Calculated properties

crystal  symmetry  system  method  remark  result
TiNbAl6  C2/m  neutral Al vacancy (next to 8 Al, 1 Nb and 3 Ti), 24-atom cell, from the pure elements  PBE  doubtful: it includes the strain energy of another functional's geometry  formation energy E_f 2.66 eV
Zr2OsCu  P4/mmm  (1 1 0) face, 6.9 Å film  PBE  -  calculated E_gap 0.00 eV